crystal & symmetry & case & functional & result \\
\hline
Sc$_2$ZnVO$_6$ & P1, no. 1 & neutral Sc vacancy (Vac$_{Sc}$) (site 2 of 2), supercell of 30 atoms & r2SCAN+D3(BJ) & net spin magnetic moment per cell 0.000 μB; largest atomic spin magnetic moment 0.000 μB \\
WMoS$_3$Te & R3m, no. 160 & neutral Te vacancy (V$_{Te}$), pure-element reservoirs, 54-atom supercell & rVV10 & energy of formation 0.92 eV \\
Li$_{35}$CoO$_{36}$ & R-3m, no. 166 & - & WC & computed energy gap between occupied and unoccupied states 0.546 eV \\
Y$_2$Ni$_4$ZnAs$_3$ & C222, no. 21 & Cu substituting for Ni (Cu$_{Ni}$) (site 2 of 3), 1 of 12 replaced & GGA-PBEsol & mean density of states in a window of roughly ±0.4 eV centred on E$_F$ 0.503 states/eV per atom \\
Ba3TaNbTiO9 & P3m1 & - & r²SCAN & volume per atom 13.5 Å^3/atom \\
CaLa$_2$Cu$_3$ (110) surface & P4/mmm, no. 123 & film 10.0 angstroms in thickness & GGA-PBEsol & surface energy γ 0.78 J m⁻² \\
uranium dinitride (111) surface & Fm-3m, no. 225 & film 9.0 angstroms in thickness & LDA+SOC & CBM depth below vacuum 4.94 eV \\
Nb$_2$Ru$_3$In & P4/mmm, no. 123 & - & GGA-PBEsol & volume per atom 15.7 Å^3/atom \\